1. amorphous Al–Hf–O–N (20.6 at.% Al, 17.6 at.% Hf, 53.1 at.% O and 8.7 at.% N): r2SCAN+rVV10 (remark: a learned potential made the glass) material density 6.670 g/cm³, modulus of elasticity in tension 164.706 GPa, mean cation coordination number 5.300, average bond length 1.982 Å, formation energy -3.161 eV/atom